ωB97X-D3(BJ) run on gaseous Ta(NtBu)(OH)3⁺, doublet, cation of: (tert-butylimido)trihydroxotantalum finished: maximum O-Ta-O angle = 115 degrees